Calculations on O bound to the Al vacancy in Al₃Sc (scandium trialuminide) [#221] (oxygen with 3 Al and 2 Sc in its coordination shell) with RPBE on rescaled r2SCAN geometries (remark: not checked against measurements) yield a ZPE-uncorrected E_bind(O_i–vacancy) with attraction taken as positive of 0.32 eV and an O–vacancy binding energy (relative to interstitial O, positive for attraction, with r2SCAN ZPE correction) of 0.34 eV.
With a collision-limit estimate on ωB97M-V//PBE0-D3(BJ), we obtain for the gas-phase reaction SnH3(CF3) → SnH2(CF3) + H (remark: not checked against measurements) a log10 of the upper-bound first-order rate constant (s⁻¹) in the high-pressure limit at 200 °C of -17.9, a log10 of the upper-bound first-order rate constant (s⁻¹) in the high-pressure limit at 300 °C of -11.7 and a log10 of the upper-bound first-order rate constant (s⁻¹) in the high-pressure limit at 400 °C of -7.4.
Calculations on a Zn atom (bonded to 4 O; 1.97 Å from the defect) at an O vacancy (charge +2; the missing O was bonded to 1 In, 1 Ga and 1 Zn; nearest metals Zn at 2.0 Å, In at 2.3 Å, Ga at 2.9 Å, Zn at 3.2 Å and Ga at 3.3 Å) in low-density a-InGaZnO₄ (ρ = 4.75 g/cm³) with r2SCAN meta-GGA (remark: not checked against measurements; a learned potential made the glass; without the cell's charged background, about 0.2 eV higher per unit of positive charge; with the core hole its sign may differ) yield a Zn 1s BE shift (initial state only) vs. mean Zn BE of the defect-free film of 0.39 eV and a change in the atom's initial-state Zn 1s binding energy on introducing the defect of 0.17 eV.
Calculations on the APB on (110) in GaP (gallium phosphide) [#216] (offset in-plane from the ideal structure, fixed normal stress giving 3% compression along the normal, incl. work against it, fault separation d = 28 Å) with HSE06 on r2SCAN geometries (remark: not checked against measurements) yield a theoretical bandgap narrowing of 0.489 eV, a VBM shift relative to the perfect crystal of 0.363 eV, an E_CBM − E_CBM(perfect crystal) of -0.126 eV and a theoretical band gap of the perfect crystal of 1.982 eV.
Calculations on TaCl₅* + AlI₃* -> AlClI₃* + TaCl₄* on Al-terminated Al₃Ta (110) with rev-vdW-DF2 (remark: this method puts whole depositions too far uphill; a bond is so stretched that an adsorbate may be little more than its pieces; the program warned about an electronic state) yield a surface reaction energy ΔE, each adsorbate in its own cell of -0.38 eV.
Calculations on the O atom (of those within 4 Å) whose 1s level changes most at an O vacancy (charge +2) in a-Ga₂O₃ with r2SCAN meta-GGA (remark: such values missed their lab check; a learned potential made the glass; some sites aren't minima in HSE06; some sites include a lasting rearrangement of the glass) yield a ¹⁷O C_Q magnitude (mean of 16 sites) of 5.64 MHz, a lowest absolute value of C_Q(¹⁷O) across 16 sites of 3.55 MHz, an unsigned ¹⁷O QCC (C_Q), max. over 16 sites of 7.66 MHz and a 1σ scatter of absolute ¹⁷O C_Q values over 16 sites of 1.18 MHz.
With r2SCAN+rVV10 with PBEsol's Born charges and ε∞, we obtain for In-substituted anatase TiO₂ with 2 In on the Ti sublattice and 1 vacancy on the O sublattice per 16 f.u. (lowest arrangement found, stress-free, space group Pm, the ideal anatase cell's axes a ≤ b, single domain at 0 K and fixed strain) (remark: this method missed its lab check) a mean zero-frequency dielectric permittivity ε(0) of 44.5, a static dielectric constant along a of 42.4, a static permittivity ε_b of 67.7 and a static permittivity ε_c of 23.3.
Calculations on HCl adsorbed on hydroxylated wurtzite ZnO(0001), with 5.6 bridging OH per nm² (coverage 0.92 per nm², reacted: split into Cl (on Zn) and H (on O), 1 Cl-H bond opened) with RPBE-D3//r2SCAN+rVV10 (remark: not checked against measurements; the slab has an unscreened polarization field) yield a ΔE_ads, reactive, from the gas phase (exothermic < 0) of -2.23 eV.
With harmonic transition-state theory on rev-vdW-DF2, we obtain for the reaction MoO₂Cl₂* + SiH₃* → MoO₂Cl* + SiH₃Cl* on the Si-terminated tetragonal MoSi₂(112) surface (remark: this method missed its lab check on barriers; the surface itself rearranges; only an estimate, as no saddle converged) a log₁₀(k_−1/s⁻¹), reverse step, per site with θ = 1 for each reacting adsorbate, T = 300 °C of -14.6.
Calculations on Fe on Hf's site in monoclinic HfO2 [P21/c] (in its lowest form at each charge) with DD-r2SCAN (remark: the spin is unsure; not checked against measurements) yield an Ω_rel at q = 0 of -2.7 Å^3.
With DFT-LDA, we obtain for Ca-Hf co-doped wurtzite GaN with 16.7% Ca and 16.7% Hf on the cation sites ((0001) film, biaxial strain ε = 0%, one Ga₃₂Ca₈Hf₈N₄₈ quasirandom cell, no domain walls) (remark: not checked against measurements) a piezoelectric coefficient e33 of 1.51 C/m2, a piezoelectric coefficient e31 of -0.60 C/m2, a piezoelectric coefficient e15 of -0.32 C/m2 and a substrate-clamped piezoelectric coefficient (e31,f) of -1.41 C/m2.
With DFT-LDA, we obtain for Ca-Hf co-doped wurtzite GaN with 4.17% Ca and 4.17% Hf on the cation sites (zero external stress, random alloy modelled by one Ga₄₄Ca₂Hf₂N₄₈ SQS, no domain walls) (remark: not checked against measurements) a piezoelectric coefficient e33 of 1.02 C/m2, a piezoelectric coefficient e31 of -0.49 C/m2, a piezoelectric coefficient e15 of -0.32 C/m2 and a substrate-clamped piezoelectric coefficient (e31,f) of -0.81 C/m2.
With PBEsol + Boltzmann transport with a constant mean free path, we obtain for Li₇Ge₂ [#65] (r2SCAN cell and atomic positions, with b > a > c) (remark: not checked against measurements) a Δρ_⊥/ρ_0 (orbital, averaged over three axes, Bλ = 100 T·nm) of 1.2 %, a Δρ_⊥/ρ_0 (orbital, averaged over three axes, Bλ = 1000 T·nm) of 45 %, an orbital contribution to the longitudinal magnetoresistance at Bλ = 100 T nm, averaged over x, y and z of 0.47 % and an orbital contribution to the longitudinal magnetoresistance at Bλ = 1000 T nm, averaged over x, y and z of 22 %.
Calculations on the reaction [C4H9S]* + MoOCl4 → Cl* + [C4H9S]MoOCl3* at a full inhibitor layer of butanethiol (bound by BuSH → C4H9S* + ½ H2; 5.9 per nm²) on bare Mo(110) (1.54 nm² cell) with rev-vdW-DF2//r2SCAN+rVV10 (remark: not checked against measurements; the top may be a constrained point on the way into the layer) yield an E_TS relative to the separated reactants of 0.55 eV.
With r2SCAN meta-GGA, we obtain for the Te-As pair (TeSi–AsSi) in diamond cubic silicon (net charge +1 e) (remark: such values missed their lab check; one k-point can split like atoms by about 0.3 eV; the frozen core may make Si's shifts 10 to 20% too large) an initial-state Si 2p core-level shift ΔE_B with respect to the perfect crystal for the atom at 2.6 Å from the defect centre of 0.54 eV, a Si 2p binding-energy shift from the defect-free crystal in the initial-state approximation (average of 2 atoms 2.7 Å from the defect center) of 0.53 eV, a Si 2p binding-energy shift from the defect-free crystal in the initial-state approximation (average of 3 atoms 3.7 Å from the defect center) of 0.86 eV, a Si 2p binding-energy shift from the defect-free crystal in the initial-state approximation (average of 2 atoms 3.9 Å from the defect center) of 0.33 eV, a Si 2p binding-energy shift from the defect-free crystal in the initial-state approximation (average of 3 atoms 4.3 Å from the defect center) of 0.14 eV and a Si 2p binding-energy shift from the defect-free crystal in the initial-state approximation (average of 2 atoms 4.4 Å from the defect center) of 0.37 eV.
Calculations on a 180°-twisted PtSe₂ bilayer shifted halfway from AbC AcB to AbC BaC stacking (ε_xx = ε_yy = -4%, atomic planes listed from the bottom, A/B/C for anions and a/b/c for cations) with rev-vdW-DF2 (remark: not checked against measurements; sensitive to the choice of valence shells) yield a ΔE vs. AbC AcB stacking of 22.22 meV per unit cell and a spacing of the atomic planes bounding the van der Waals gap of 3.124 Å.